Relaxed structures from a DFT study of OH adsorbed on Ru/Si-terminated CsCl-type RuSi(110) precovered with 13.4 O per nm²

They can include metastable forms and reference structures, such as a clean host or a free molecule. Learned potentials proposed many of the starting structures, and made any amorphous part.

A slab (HO14Ru32Si32), relaxed in rev-vdW-DF2 with the first 32 atoms held:
79
Lattice="10.1525 0 0 -3.3842 9.5719 0 0 0 22.5" pbc="T T F"
Ru 0.846 1.196 6
Si 3.384 1.196 6
Ru 5.922 1.196 6
Si 8.46 1.196 6
Si 0 3.59 6
Ru 2.538 3.59 6
Si 5.076 3.59 6
Ru 7.614 3.59 6
Ru -0.846 5.982 6
Si 1.692 5.982 6
Ru 4.23 5.982 6
Si 6.768 5.982 6
Si -1.692 8.375 6
Ru 0.846 8.375 6
Si 3.384 8.375 6
Ru 5.922 8.375 6
Si 0 0 8.072
Ru 2.538 0 8.072
Si 5.076 0 8.072
Ru 7.614 0 8.072
Ru -0.846 2.393 8.072
Si 1.692 2.393 8.072
Ru 4.23 2.393 8.072
Si 6.768 2.393 8.072
Si -1.692 4.786 8.072
Ru 0.846 4.786 8.072
Si 3.384 4.786 8.072
Ru 5.922 4.786 8.072
Ru -2.538 7.179 8.072
Si 0 7.179 8.072
Ru 2.538 7.179 8.072
Si 5.076 7.179 8.072
Ru 5.918 1.205 10.042
Ru 2.521 3.571 10.044
Ru 7.624 3.585 10.045
Ru -0.823 5.986 10.045
Ru 4.253 6.028 10.037
Ru 5.929 8.454 10.028
Ru 0.897 1.204 10.131
Si -0.047 3.627 10.127
Si 5.059 3.576 10.136
Si 6.805 5.935 10.101
Si 1.68 5.978 10.137
Ru 0.853 8.368 10.081
Si 3.339 8.44 10.116
Si 8.39 1.22 10.156
Si -1.714 8.298 10.178
Si 3.411 1.153 10.272
Ru -0.702 2.33 12.129
Ru 5.923 4.707 12.058
Ru 2.599 7.151 12.069
Ru 7.302 7.161 12.064
Si 1.822 2.222 12.189
Ru 4.18 2.601 12.168
Ru 1.056 4.661 12.189
Ru -0.812 8.978 12.249
Ru 4.471 9.439 12.195
Si -3.145 9.535 12.207
Si 4.943 6.878 12.292
O 4.067 0.756 13.155
O 7.469 5.433 13.213
O 1.148 6.397 13.249
O 1.249 1.005 13.327
O 5.837 3.119 13.327
Si 3.234 4.505 13.33
O 2.896 8.789 13.306
O 8.043 1.537 13.398
O -0.426 3.936 13.392
O 4.118 5.967 13.567
Si -0.069 7.372 13.931
Si 5.121 0.034 14.165
Si -1.584 4.795 14.207
Si 6.913 2.358 14.281
O -0.842 6.14 14.836
O 2.932 4.068 14.895
O 0.876 8.405 14.919
O 6.002 1.178 15.021
O 7.762 3.576 15.048
H 3.193 4.7 15.588

A slab (HO14Ru32Si32), relaxed in rev-vdW-DF2 with the first 32 atoms held:
79
Lattice="10.1525 0 0 -3.3842 9.5719 0 0 0 22.5" pbc="T T F"
Ru 0.846 1.196 6
Si 3.384 1.196 6
Ru 5.922 1.196 6
Si 8.46 1.196 6
Si 0 3.59 6
Ru 2.538 3.59 6
Si 5.076 3.59 6
Ru 7.614 3.59 6
Ru -0.846 5.982 6
Si 1.692 5.982 6
Ru 4.23 5.982 6
Si 6.768 5.982 6
Si -1.692 8.375 6
Ru 0.846 8.375 6
Si 3.384 8.375 6
Ru 5.922 8.375 6
Si 0 0 8.072
Ru 2.538 0 8.072
Si 5.076 0 8.072
Ru 7.614 0 8.072
Ru -0.846 2.393 8.072
Si 1.692 2.393 8.072
Ru 4.23 2.393 8.072
Si 6.768 2.393 8.072
Si -1.692 4.786 8.072
Ru 0.846 4.786 8.072
Si 3.384 4.786 8.072
Ru 5.922 4.786 8.072
Ru -2.538 7.179 8.072
Si 0 7.179 8.072
Ru 2.538 7.179 8.072
Si 5.076 7.179 8.072
Ru 5.921 1.212 10.038
Ru 2.514 3.593 10.046
Ru 7.621 3.584 10.031
Ru -0.861 5.981 10.03
Ru 4.25 6.039 10.043
Ru 5.932 8.449 10.038
Ru 0.879 1.205 10.084
Si -0.015 3.644 10.146
Si 5.082 3.57 10.123
Si 6.82 5.945 10.1
Ru 0.843 8.376 10.05
Si 3.336 8.418 10.091
Si 1.661 5.994 10.15
Si -1.648 8.336 10.164
Si 8.438 1.243 10.315
Si 3.417 1.103 10.356
Ru 5.916 4.773 12.033
Si 1.832 2.276 12.063
Ru 2.513 7.205 12.086
Ru 7.407 7.247 12.054
Ru 4.207 9.327 12.147
Si 9.97 0.115 12.167
Ru -0.527 2.538 12.196
Ru 4.169 2.698 12.177
Ru 1.042 4.774 12.238
Si 4.927 6.963 12.228
Ru -1.051 9.253 12.259
O 7.459 5.489 13.159
O 3.85 0.973 13.332
O 8.002 1.582 13.3
O 5.824 3.191 13.301
Si 3.248 4.636 13.308
O 1.032 6.538 13.258
O 2.614 8.884 13.286
O -0.379 4.095 13.539
O -2.854 9.005 13.509
O 4.233 6.026 13.56
Si -0.182 7.518 13.941
Si 4.954 0.176 14.226
Si 6.921 2.398 14.225
Si -1.631 4.906 14.238
O -0.988 6.315 14.847
O 2.909 4.196 14.864
O 5.962 1.266 15.003
O 7.721 3.647 15.016
O 0.698 8.546 14.973
H 3.213 4.797 15.567

A slab (O13Ru32Si32), relaxed in rev-vdW-DF2 with the first 32 atoms held:
77
Lattice="10.1525 0 0 -3.3842 9.5719 0 0 0 22.5" pbc="T T F"
Ru 0.846 1.196 6
Si 3.384 1.196 6
Ru 5.922 1.196 6
Si 8.46 1.196 6
Si 0 3.59 6
Ru 2.538 3.59 6
Si 5.076 3.59 6
Ru 7.614 3.59 6
Ru -0.846 5.982 6
Si 1.692 5.982 6
Ru 4.23 5.982 6
Si 6.768 5.982 6
Si -1.692 8.375 6
Ru 0.846 8.375 6
Si 3.384 8.375 6
Ru 5.922 8.375 6
Si 0 0 8.072
Ru 2.538 0 8.072
Si 5.076 0 8.072
Ru 7.614 0 8.072
Ru -0.846 2.393 8.072
Si 1.692 2.393 8.072
Ru 4.23 2.393 8.072
Si 6.768 2.393 8.072
Si -1.692 4.786 8.072
Ru 0.846 4.786 8.072
Si 3.384 4.786 8.072
Ru 5.922 4.786 8.072
Ru -2.538 7.179 8.072
Si 0 7.179 8.072
Ru 2.538 7.179 8.072
Si 5.076 7.179 8.072
Ru 7.621 3.575 10.046
Ru -0.835 5.974 10.049
Ru 5.923 8.44 10.031
Ru 0.905 1.216 10.135
Ru 5.919 1.194 10.053
Si 5.109 3.536 10.102
Si -0.044 3.632 10.133
Ru 2.544 3.607 10.062
Si 6.805 5.933 10.098
Si 1.636 6.005 10.096
Ru 4.221 6.011 10.117
Ru 0.846 8.365 10.073
Si 3.343 8.439 10.105
Si 8.396 1.219 10.152
Si -1.692 8.309 10.167
Si 3.413 1.145 10.296
Ru 7.362 7.161 12.048
Ru -0.714 2.332 12.127
Ru 5.922 4.712 12.062
Ru 2.588 7.185 12.075
Si 1.814 2.229 12.202
Ru 4.206 2.593 12.162
Ru 1.046 4.683 12.178
Ru -0.831 9.033 12.244
Si -3.156 9.543 12.215
Ru 4.461 9.46 12.207
Si 3.463 4.857 12.347
Si 5.033 7.04 12.345
O 4.054 0.786 13.176
O 7.465 5.431 13.198
O 1.114 6.423 13.232
O 5.852 3.103 13.325
O 2.868 8.81 13.302
O 1.216 1.036 13.35
O 8.062 1.532 13.437
O -0.424 3.949 13.393
O 4.179 5.995 13.503
Si -0.094 7.397 13.922
Si 5.106 0.049 14.184
Si -1.588 4.804 14.206
Si 6.92 2.359 14.298
O -0.864 6.159 14.827
O 0.85 8.423 14.92
O 5.997 1.183 15.037
O 7.764 3.589 15.052
